Zr2CuB2 (Cmmm) | r²SCAN | enthalpy of formation -0.65 eV atom⁻¹